Simulation summary

## the gas-phase ion-pair formation e⁻ + Si(SiH3)2 → Si(SiH3)⁺ + SiH3⁻ + e⁻
CCSD(T)//ωB97X-D3(BJ) results
remark: not checked against measurements
thermochemical threshold E_th(0 K): 8.93 eV

## clean Si(001)-2×1, with its top layer of Sb, reaction S (adatom) + Sb (top layer) → S (top layer) + Sb (adatom) (incorporation of an adatom), 2.36 nm² cell
rev-vdW-DF2//r2SCAN+rVV10 results
remark: not checked against measurements
incorporation energy (negative if favourable): 0.12 eV

## pristine Mo(110), reaction MoCl5 → MoCl4* + Cl* at a full inhibitor layer of 3-hexyne (bound by hexyne → C6H9* + ½ H2; 3.3 per nm²), lateral cell area 1.54 nm², under 10 Pa of gas
transition-state theory on optB88-vdW//r2SCAN+rVV10 results
remark: not checked against measurements; each molecule is taken to wait as the bound ion; from a constrained structure, not a true saddle; the adsorbed precursor is ionized, so this holds only at about one per cell; the top may be a constrained point on the way into the layer; with estimated vibrations
activation energy for reaction out of the adsorbed state from the Arrhenius equation at 400 °C: 0.66 eV
log10 of the forward rate constant from the adsorbed state (s⁻¹) at 400 °C: 7.3
base-10 logarithm of the per-site forward rate in s⁻¹ at 400 °C, assuming no reverse reaction: 4.0

## silicon nitride (space group P63/m, No. 176), β-Si3N4-type phase, tensile loading in the [10-11] direction, all other stresses zero
DFT-r2SCAN results
stiffness of the softest long-wavelength acoustic mode at a tensile strain of 22.5%: 44.0 GPa

## pristine W(110), HfCl4 adsorbed on a full inhibitor layer of p-toluidine (bound by toluidine → C7H8N* + ½ H2; 2.0 per nm²), less one molecule per cell,, slab cell with a surface area of 1.48 nm²
transition-state theory on rev-vdW-DF2//r2SCAN+rVV10 results
remark: not checked against measurements; with estimated vibrations
Arrhenius activation energy of molecular desorption at 250 °C: 3.17 eV
decadic logarithm of the molecular desorption rate constant in s⁻¹ at 150 °C: -19.5
decadic logarithm of the molecular desorption rate constant in s⁻¹ at 250 °C: -12.2
decadic logarithm of the molecular desorption rate constant in s⁻¹ at 350 °C: -7.3

## clean C54-TiSi2(001), reaction BuSH → C4H9S* + H* (by C-H scission; BuSH = butanethiol), lateral cell area 1.57 nm², under 10 Pa of gas
transition-state theory on optB88-vdW//r2SCAN+rVV10 results
remark: r2SCAN+rVV10 missed its lab check on sticking probabilities; assumes that the H is carried off; other bonds change too; the slab has a lower form; with estimated vibrations
log₁₀ of the net reaction rate per surface site (s⁻¹) at 150 °C, side reactions ignored: 1.3
log₁₀ of the net reaction rate per surface site (s⁻¹) at 250 °C, side reactions ignored: 2.8
log₁₀ of the net reaction rate per surface site (s⁻¹) at 350 °C, side reactions ignored: 2.3
log₁₀ of the net reaction rate per surface site (s⁻¹) at 450 °C, side reactions ignored: 1.9

## SiC (space group P63mc), Se on Si's site at the triple Shockley stacking fault (5,3) on (0001), 4H polytype, Zhdanov numbers counted towards the Si face, charge 0, relative to its cubic site in the bulk
HSE06 on r2SCAN geometries (VASP) results
remark: not checked against measurements; a lower structure may be missing
site energy at 0.9 Å from the fault center toward the anion face (cubic stacking): 0.030 eV
E_seg (hexagonal stacking, 1.6 Å from the fault midplane toward the cation face): 0.203 eV
relative energy of the site with local cubic stacking 4.1 Å from the fault midplane on the cation-face side: -0.040 eV

## perovskite-structured CdHfO3, space group R3c, zero stress, pseudocubic axes with a ≤ b ≤ c
DFT-PBEsol results
remark: the same calculation in r2SCAN+rVV10 missed its lab check
soft-mode frequency (E ∥ a): 174 cm^-1
soft phonon frequency for polarization along b: 174 cm^-1
polar soft-mode frequency ω_SM along c: 175 cm^-1
soft-mode fraction of the ionic dielectric constant along a: 0.11
proportion of the ionic dielectric response along b arising from the soft phonon: 0.11
relative contribution of the soft mode to the lattice dielectric constant along c: 0.15

## vapor-phase elimination of atomic Cl from SCl3 to give SCl2
ωB97M-V//ωB97X-D3(BJ) results
remark: not checked against measurements
bond dissociation energy at 0 K: 0.66 eV

## amorphous InGaZnO4 with a low mass density of 4.75 g cm⁻³, O atom (neighbours Ga at 1.88 Å (which has 4 O), Ga at 1.90 Å (4 O), In at 2.07 Å (4 O); 2.77 Å from the defect) at an O vacancy (charge +1; the missing O was bonded to 3 In; nearest metals In at 2.0 Å, In at 2.2 Å, In at 2.3 Å, Ga at 3.3 Å and Ga at 3.7 Å)
LAK on r2SCAN geometries results
remark: a learned potential made the glass; this form is never the stable one in HSE06
integrated s spin density within the atom's PAW sphere: 0.011 electrons
p contribution to the atom's net spin in its projector augmented-wave (PAW) sphere: 0.058 electrons

## amorphous 4:1:1 indium-gallium-zinc oxide, Ga atom (with a share of the trapped electrons; neighbours O at 1.94, 1.97, 2.01 and 2.02 Å; nearest metal In at 2.77 Å; 4.69 Å from the defect) at interstitial H (charge -1; as a hydroxyl; nearest metals In at 2.6 Å, In at 2.6 Å, Zn at 2.7 Å, In at 2.8 Å and In at 2.8 Å)
DFT-r2SCAN results
remark: a learned potential made the glass; metals trap two of the electrons, and in HSE06 such forms are almost never as stable as charge +1
change in atomic-sphere s occupancy Δn_s (same atom, with the defect minus without): 0.06

## gas-phase electron-impact dissociative ionization e + ZnFCl → ZnCl⁺ + F + 2e
r2SCAN-D4//ωB97X-D3(BJ) results
remark: not checked against measurements
thermochemical threshold E_th(0 K): 14.25 eV

## polar o-ZrO2 co-doped on the cation sublattice with In (12.5%) and Ta (12.5%), zero external stress, one special quasi-random Zr24In4Ta4O64 cell, domain-wall-free switching with interchange of the spacer and polar layers
DFT-r2SCAN results
remark: not checked against measurements
energy of the switched state referenced to the as-built state, dopants staying on the same sites: 0.7 meV per formula unit
½ΔP on switching, c-axis component: 50.2 μC/cm²

## SiO2 on Si(001) under 1.5% biaxial tension, O atom (bonded to 1 H at 1.04 Å and 2 Si at 1.73 Å; bonded to the added H; 4.2 Å into the amorphous SiO2 from the interface) at interstitial H (charge +1; 4.7 Å into the amorphous SiO2 from the interface) in a stack
r2SCAN ΔSCF on HSE06 geometries results
remark: atoms' shifts narrowly missed their lab check; one small model of the interface
XPS binding-energy shift of O 1s from the same atom's defect-free value: 3.15 eV

## Si0.5Ge0.5(100)-(2×1), with one F on each dimer atom, etch step F2(g) → F (on a further Si) + F (on its neighbour Ge and a further Si), with the surface's Ge-Si parted (the first reaction of F2 near the Ge-Ge back bond of (*Ge)GeF3; once the site has reacted with 2 F2), 1.22 nm² cell
rev-vdW-DF2//r2SCAN+rVV10 results
remark: r2SCAN+rVV10 missed its lab check on barriers; another bond may react more easily; one random arrangement of the alloy; the saddle may be that of another motion
ΔE‡ relative to the adsorbed state: 0.03 eV
E_TS relative to the separated reactants: -0.06 eV
E_a,rev: 5.59 eV
largest cumulative energy rise between any state and a later one on the reaction pathway: 0.03 eV

## V_O defect in the interface region of a-SiO2 on a-InGaZnO4, 6.3 Å from interface 2 in a-InGaZnO4, coordinated by 2 In and 2 Zn, E_F at the a-InGaZnO4 VBM, chemical potential referenced to O2 molecules
DFT-HSE06 results
remark: one site in one model; not converged with the cell's size; an unsure charge correction; a lower structure may be missing; not checked against measurements
formation energy of the +2 charge state: -2.45 eV

## aluminum nitride, N_Al, spin-polarized, total moment 2 μB at charge state -2 and 1 μB at charge state -3, not the lowest-energy structure but a metastable one at charge state -3
DFT-HSE06 results
remark: such values missed their lab check
emission FWHM at 0 K for hole capture in charge state -3: 0.58 eV

## Si dangling bond (backed by two Si and one O) with P in place of the Si near the interface of HfO2 on Si(001), 0.6 Å from the bottom HfO2/Si(001) interface (interface 2), on the Si side
DFT-HSE06 results
remark: one site in one model; shallow levels aren't counted
stable charge state throughout the Si band gap: 0.00 e

## pristine Cu(111), reaction SiMe2(nBu)(NMe2) → SiMe2(nBu)* + NMe2* (SiMe2(nBu)(NMe2) = butyl(dimethylamino)dimethylsilane), slab cell with a surface area of 1.48 nm²
r2SCAN+rVV10 results
remark: not checked against measurements
adsorbed-product state energy with respect to the isolated reactants: -0.80 eV

## tin dioxide (space group P42/mnm, No. 136), [001](010) slip, slip between atomic layers separated by 0.92 Å
PBEsol on r2SCAN geometries results
remark: not checked against measurements
γ_usf with in-plane atomic positions held fixed and relaxation along the plane normal: 3087 mJ/m²

## ruthenium (space group P63/mmc, No. 194), In solute atom at an Ru lattice site, coherent TB on (10-12),
DFT-r2SCAN results
q_Bader(In), tighter site in the fault plane: 0.53 e
first-neighbour distance of In at the tighter site in the fault plane: 2.611 angstrom
QTAIM charge of In at a site remote from the fault: 0.58 e
nearest-neighbor distance of In far from the fault: 2.72 angstrom
ΔV_rel at a site remote from the fault plane: 5.7 Å3

## silver, Ag vacancy (v_Ag) diffusion, path: a nearest-neighbour hop
RPBE results
remark: the same calculation in PBEsol missed its lab check
lowest principal value of the migration dipole tensor, P_saddle − ⟨P_ground⟩ with the ground state averaged over its orientations (positive when it dilates the lattice): 0.0 eV
middle eigenvalue of ΔP = P_saddle − ⟨P_ground state⟩, with ⟨ ⟩ the average over orientations (positive for lattice expansion): 0.6 eV
highest principal value of the activation elastic dipole tensor (saddle point minus orientation-averaged ground state, positive for expansion): 4.5 eV

## reaction RhCp(CO)2* → Rh(CO)2* + (Cp)* on Rh(111) precovered with 1.3 (Cp) per nm², lateral cell area: 1.57 nm²
rev-vdW-DF2 results
remark: DFT didn't follow the whole path
d_TS(Rh-C), breaking bond: 2.20 angstrom
abs(ν_imag) at the TS, rigid slab: 66 cm^-1
net Bader charge of the adsorbate at the transition state: -0.39 e
ΔZPE‡ (forward): -0.06 eV

## rhombohedral lithium niobate (space group R3c, No. 161), Zn_Nb, optimal growth conditions for doping, Zn at -2.19 eV and Nb at -7.72 eV on a chemical-potential scale where the pure elements are 0
r2SCAN with HSE06 band edges results
remark: not checked against measurements
defect formation enthalpy with the Fermi energy at midgap: 2.25 eV

## hydroxylated (-111) surface of monoclinic HfO2 with 2.3 terminal OH/nm² and 2.3 bridging OH/nm², band of the antisymmetric Hf-O stretch of O bonded to two Hf (mixed with the antisymmetric Hf-O stretch of O bonded to three Hf; one mode per cell) at the reacting site after the step (O)2HfCl2* + H2O → (O)2HfCl(OH)* + HCl (earlier: HfCl4 binds at O-H and loses Cl as HCl, then the grafted group loses Cl as HCl to another O-H), A_cell = 1.3 nm²
rev-vdW-DF2 results
remark: not checked against measurements; the product may have lower forms
integrated IR absorption intensity per cell, polarised along the surface normal: 0.2 km/mol

## a free-standing (112) film of 6 cation layers cut from anatase (I41/amd) TiO2, with 3 HF taken up on each face per 29 Å² cell
r2SCAN+rVV10 results
remark: not checked against measurements
layer-averaged cation Bader charge (cation layer 1 from the surface, mean of top and bottom): 2.41 e
layer-averaged cation Bader charge (cation layer 2 from the surface, mean of top and bottom): 2.36 e
layer-averaged cation Bader charge (cation layer 3 from the surface, mean of top and bottom): 2.36 e

## Si2N2O with an amorphous structure, one Kr atom
PBE0-D3(BJ) on r2SCAN+rVV10 geometries results
remark: not checked against measurements; a learned potential made the glass; in some cells counted from a lower form of the glass
dissolution energy at the most favourable site (referenced to the free gas, negative for binding, 5-cell median): 0.52 eV

## N on O's site in amorphous In-Zn oxide (In:Zn = 2:1), at an O site originally bonded to In at 2.05 Å, In at 2.10 Å, In at 2.20 Å, In at 2.34 Å
DFT-r2SCAN results
remark: a learned potential made the glass; not checked against measurements, and a related check on crystals missed; the RPA puts such levels lower in energy; one site in one model; in a larger cell the conduction band may take its electrons
transition level ε(-1/+1) measured down from the CBM: -0.41 eV

## alpha-quartz silica (space group P3221, No. 154), v_O–Sn_Si, charge +1, spin 1/2, about C1 symmetry, nucleus: O with 1 Si at 1.60 Å and 1 Sn at 1.93 Å, 1.93 Å from the atom with the most spin
r2SCAN on HSE06 geometries results
remark: this charge is never the stable one
quadrupolar coupling constant χ of oxygen-17: -5.54 MHz
site spin magnetisation (Voronoi-cell integration): 0.070 electrons

## wurtzite-phase AlN(0001) layer between two gold (111) contacts held at the same potential, 8 cation planes thick, fcc Au strained to fit the film, abrupt single-domain model, at the interface that the polarization points toward
r2SCAN+rVV10 results
remark: not checked against measurements; the electrode is strained by up to 6.6%
distance between the film's outermost cation plane and the first electrode plane: 2.23 angstrom
buckling of the interfacial electrode plane: 0.00 angstrom
Q_Bader/A of the electrode's nearer half: -6.05 e/nm²
mean Bader charge on the outermost nitrogen atoms of the film: -2.38 e
z(outermost N) − z(outermost cations) in the film (z pointing outward): -0.62 angstrom

## gas-phase reaction Hacac → CH3C(O)CHC(CH2)OH + H, Hacac: acetylacetone (enol)
rev-vdW-DF2//PBE0-D3(BJ) results
remark: not checked against measurements
reaction enthalpy Δ_rH at T = 298 K: 374.6 kJ mol⁻¹

## gaseous SiF2ClBr, name: bromochlorodifluorosilane
CCSD(T)//ωB97X-D3(BJ) results
remark: not checked against measurements
adiabatic EA: 0.61 eV
anion vertical detachment energy: 2.76 eV